Computed values

According to a mean-field microkinetic model on RPBE//rev-vdW-DF2 (worse than guessing on published processes), thermal atomic layer deposition of Ru on Ru(0001) from RuOF4 and H2O, with RuOF4 dosed first (doses: 10 Pa for 2 s then 100 Pa for 10 s, with 5 s purges) (remark: this model missed its lab check; no growth of Ru, with solid RuO2 favoured; that may be false, as this functional puts deposition too far uphill) has a net Ru growth per cycle at 100 °C of 0.00 atoms/nm², a net Ru growth per cycle at 200 °C of 0.00 atoms/nm² and a net Ru growth per cycle at 300 °C of -0.015 atoms/nm².